DFT results

formula & space group & method & mean imaginary part of the interband dielectric function from 800 to 2500 nm \\
\hline
BiMgZr & P4/nmm & r²SCAN & 4.1 \\